[DFT-LDA] Au3Sn2 (Fdd2), (010) surface, 3.5 Å film (remark: doubtful: it includes the strain energy of another functional's geometry): E_surf = 1.08 J m⁻²
[DFT (PBEsol)] NiSbTe(001) surface (P213, No. 198), 12.5 Å film: E_surf = 0.60 J m⁻²
[HISS] Y6NiBr10(001) surface (P-1, No. 2), 8.3 Å film (remark: doubtful: it includes the strain energy of another functional's geometry): E_surf = 0.09 J m⁻²
[DFT (PBEsol)] Au2Ag7(10-10) surface (P-62m, No. 189), 20.6 Å film: E_surf = 1.03 J m⁻²
[HSE06 hybrid DFT] Y2IrNiAl(100) surface (Imm2, No. 44), 6.2 Å film (remark: doubtful: it includes the strain energy of another functional's geometry): E_surf = 1.48 J m⁻²
[PET-MAD-S 1.6 (machine-learned potential)] Cs2TlSb(100) surface (Imm2, No. 44), 9.2 Å film: E_surf = 0.29 J m⁻²
[r²SCAN+rVV10] MgMnAu2(110) surface (Fm-3m, No. 225), 9.0 Å film (remark: doubtful: it includes the strain energy of another functional's geometry): E_surf = 1.26 J m⁻²
[HSE06 hybrid DFT] CmCl3(10-10) surface (P63/m, No. 176), 12.7 Å film (remark: doubtful: it includes the strain energy of another functional's geometry): E_surf = 0.08 J m⁻²